Q: What does r2SCAN+rVV10 give for the reaction HfCp(NMe2)3 → C11H22HfN3* + H* (by C-H scission; HfCp(NMe2)3 = (cyclopentadienyl)tris(dimethylamido)hafnium) at a full inhibitor layer of benzenethiol (bound by PhSH → C6H5* + S* + ½ H2; 2.0 per nm²) on bare W(110) surface (surface cell area 1.48 nm²)?
A: The net Bader charge of the reacting W atom at the TS is 0.10 e, the net Bader charge of the reacting C atom at the TS is 0.51 e and the net Bader charge of the reacting H atom at the TS is -0.27 e.